Calculated properties

## the gas-phase dissociative ionization e⁻ + ZnMe(OMe) → Zn(OMe) + CH3⁺ + 2 e⁻
B2GP-PLYP-D3(BJ)//ωB97X-D3(BJ) results
remark: not checked against measurements
thermodynamic threshold energy at 0 K: 12.93 eV

## the gas-phase dissociative electron attachment e⁻ + SbF2Cl → SbFCl + F⁻
CCSD(T)//ωB97X-D3(BJ) results
remark: not checked against measurements
thermodynamic threshold energy at 0 K: 1.53 eV

## gas-phase dissociative ionization e⁻ + GaMe(NEt2) → Ga(NEt2) + CH3⁺ + 2 e⁻
ωB97M-V//ωB97X-D3(BJ) results
remark: not checked against measurements
thermodynamic threshold energy at 0 K: 10.79 eV

## electron-induced heterolytic cleavage BaH2 → BaH⁺ + H⁻ in the gas phase
B2GP-PLYP-D3(BJ)//ωB97X-D3(BJ) results
remark: not checked against measurements
thermodynamic threshold energy at 0 K: 6.52 eV

## gas-phase electron–PdOCl collision process yielding the PdCl⁺ fragment ion, a neutral O atom and 2 free electrons
ωB97M-V//ωB97X-D3(BJ) results
remark: not checked against measurements; unsure, as CCSD(T) disagrees
thermodynamic threshold energy at 0 K: 12.00 eV

## gas-phase ion-pair formation e⁻ + Sn(acac) → Sn⁺ + acac⁻ + e⁻, acac: acetylacetonato
PBE0-D3(BJ)//ωB97X-D3(BJ) results
remark: not checked against measurements
thermodynamic threshold energy at 0 K: 8.01 eV

## electron-induced heterolytic cleavage TaI4 → TaI3⁺ + I⁻ in the gas phase
B2GP-PLYP-D3(BJ)//ωB97X-D3(BJ) results
remark: not checked against measurements
thermodynamic threshold energy at 0 K: 7.28 eV

## gas-phase dissociative electron attachment e⁻ + IrCp(CO)(N2) → Ir(CO)(N2) + Cp⁻
PBE0-D3(BJ)//ωB97X-D3(BJ) results
remark: not checked against measurements
thermodynamic threshold energy at 0 K: 1.76 eV

## gas-phase dissociative electron attachment e⁻ + SiMe2Br → SiMe2 + Br⁻
r²SCAN-D4//ωB97X-D3(BJ) results
remark: not checked against measurements
thermodynamic threshold energy at 0 K: 0.13 eV

## gas-phase dissociative electron attachment e⁻ + MoCp2H2 → MoCp2H + H⁻
r²SCAN-D4//ωB97X-D3(BJ) results
remark: not checked against measurements
thermodynamic threshold energy at 0 K: 2.09 eV

## the gas-phase ion-pair formation e⁻ + RuO2H2 → Ru(O)H2⁺ (rearranged) + O⁻ + e⁻
ωB97M-V//ωB97X-D3(BJ) results
remark: not checked against measurements; unsure, as CCSD(T) disagrees
thermodynamic threshold energy at 0 K: 11.46 eV

## gas-phase dissociative ionization e⁻ + BH2(vinyl) → BH2⁺ + C2H3 + 2 e⁻
B2GP-PLYP-D3(BJ)//ωB97X-D3(BJ) results
remark: not checked against measurements
thermodynamic threshold energy at 0 K: 13.17 eV